Simulation summary

CoAsTe (P2₁/c); r²SCAN; bulk modulus 112 GPa